Computed values

According to r2SCAN meta-GGA, a Re substitutional on Mo (Re_Mo) in molybdenite (MoS₂) (P6₃/mmc, No. 194) (2H polytype, experimental lattice constants, charge state +1) has a ⟨q_Bader⟩ over 6 S atoms at 2.4 Å from the defect centre of -0.55 e, a ⟨q_Bader⟩ over 6 Mo atoms at 3.2 Å from the defect centre of 1.27 e and a ⟨q_Bader⟩ over 3 S atoms at 4.0 Å from the defect centre of -0.61 e. At the r²SCAN+rVV10 level, ZrS₂ (P3̄m1, No. 164) (1T polytype) shows a Bader atomic charge on S, site with 3 Zr neighbours of -1.08 e and a Bader atomic charge on Zr, site with 6 S neighbours of 2.17 e.